With OFR2, we obtain for NiCu3Ag2 (P-3m1) an E_form of 0.15 eV atom⁻¹. With SCAN, we obtain for Pb2SSe2Sn2Te (Pmm2, no. 25) an E_form of -0.40 eV atom⁻¹. With DFT-HSE06, we obtain for Mo2Si4TaTi (Pm, no. 6) (remark: doubtful: it includes the strain energy of another functional's geometry) an E_form of -0.48 eV atom⁻¹. Calculations on Rb3K3OS2 (Fmm2) with r2SCAN+D3(BJ)-ATM yield an E_form of -1.19 eV atom⁻¹.